Computed values

Task: estimate the DFT-PBE result for a BaCuP(101̄2) slab [P6₃/mmc].
Answer: work function 2.71 eV

Q: What does DFT-r2SCAN give for a ScGe(1 1 1) slab [Cmcm]?
A: The work function is 4.15 eV.

Task: estimate the DFT-r2SCAN result for a β-PtO₂(1 0 1) slab.
Answer: work function 6.36 eV

Q: What does DFT-PBE give for a Ca₂AuN(0 1 0) slab [Cmcm]?
A: The work function is 4.08 eV.

Q: What does r²SCAN+rVV10 give for a ScPd₂Tl(1 1 0) slab [Fm3̄m]?
A: The work function is 4.15 eV.

Task: estimate the r²SCAN+rVV10 result for the (001) surface of K2Ti2As2H [I4/mmm].
Answer: work function 2.03 eV

Q: What does DFT-r2SCAN give for an AcInSi(1 1 2) slab [Imma]?
A: The work function is 3.58 eV.

Task: estimate the DFT-r2SCAN result for a CsYAu₄(0001) slab [P6/mmm].
Answer: work function 1.27 eV

Q: What does DFT-r2SCAN give for a hcp Pb(0001) slab [P6₃/mmc]?
A: The work function is 3.88 eV.
When Pb (Fm-3m) is measured, the work function is 3.97 eV (photoelectric).

Q: What does DFT-r2SCAN give for a BaRhGe(1 0 1) slab [Pnma]?
A: The work function is 1.81 eV.

Task: estimate the r²SCAN+rVV10 result for a Hf₉Pb₄C₆(0001) slab [R3̄m].
Answer: work function 4.90 eV

Q: What does DFT-PBE give for an IrAuBe₂(1 1 1) slab [Fm3̄m]?
A: The work function is 4.97 eV.

Q: What does r²SCAN+rVV10 give for a Na₂Sc₃Au₄(0 0 1) slab [I4/mmm]?
A: The work function is 2.79 eV.

Task: estimate the r²SCAN+rVV10 result for a KSrAl₅Ge(0 0 1) slab [P4/nmm].
Answer: work function 1.61 eV

Task: estimate the DFT-r2SCAN result for a ReOs(0 0 1) slab [Pmma].
Answer: work function 4.92 eV

Task: estimate the DFT-PBE result for a CaC2-type LuC₂(1 1 0) slab.
Answer: work function 2.68 eV